## rock-salt ScS (space group Fm-3m), +1% biaxial strain in the (111) plane
DFT-PBEsol results
cell length a: 5.163 Å
ρ: 3.717 g/cm^3
average nearest-neighbor distance ⟨dNN⟩: 2.582 Å
smallest first-neighbour distance of sulfur: 2.582 Å
longest S bond length in the first coordination shell: 2.582 Å
εzz (z normal to the (111) plane): -1.025 %
observed: unstrained ScS (NaCl type, Fm-3m): a = 5.19 Å (298 K), density = 3.66 g/cm³ (298 K)